DFT results

CsK2Cl3 (P-3m1, trigonal) was studied in HSE06, where its energy of formation equals -2.06 eV per atom. Ba2ScBiPb2O9 (Cmmm, orthorhombic) was studied in LDA (remark: doubtful: it includes the strain energy of another functional's geometry), where its energy of formation equals -2.13 eV per atom. Within RPA@PBEsol, NbIrCoCu (F-43m, cubic) (remark: doubtful: it includes the strain energy of another functional's geometry) is found to have an energy of formation of -0.16 eV per atom. Within PBEsol+SOC, HfNbSiGe (P21/m, monoclinic) (remark: doubtful: it includes the strain energy of another functional's geometry) is found to have an energy of formation of -0.65 eV per atom. Within HSE06, BaCu2GeS4 (I-42m) is found to have an energy of formation of -0.92 eV per atom. C4H12AuN2O6 (C2/c, monoclinic) was studied in HSE06+D3(BJ), where its energy of formation equals -0.57 eV per atom. Within MACE-MPA-0 (machine-learned potential), ScMnSnN (P-6m2, hexagonal) is found to have an energy of formation of -0.70 eV per atom. Rh3Zn2 (R-3m, rhombohedral) was studied in r²SCAN, where its energy of formation equals -0.09 eV per atom. Within SCAN+rVV10, AgAlPbSe4 (I-4, tetragonal) (remark: doubtful: it includes the strain energy of another functional's geometry) is found to have an energy of formation of -0.42 eV per atom. Within r²SCAN, Lu4PdPtAl2 (Pmm2, orthorhombic) is found to have an energy of formation of -0.78 eV per atom. Within r²SCAN, InBiSe2 (C2/c, monoclinic) is found to have an energy of formation of -0.42 eV per atom. Ti2Ge2Te7 (C2/m) was studied in r²SCAN-L (remark: doubtful: it includes the strain energy of another functional's geometry), where its energy of formation equals -0.25 eV per atom.